Computed values

Q: What does r²SCAN+rVV10 give for a W atom (in F5W; bonded to 5 F, and to O of the surface) of the adsorbed product of the step O-H* + WF6 → O-WF5* + HF on α-cristobalite SiO2(101) surface with 4.9 single silanol groups per nm² (coverage 0.61 per nm²) (remark: the product may have lower forms)?
A: The minimum W–F bond length is 1.84 angstrom, the length of the longest tungsten–fluorine bond is 1.87 angstrom, the W–O(surf) bond length is 1.83 angstrom and the vertical distance above the highest heavy atom of the adsorbate-free surface is 1.8 angstrom.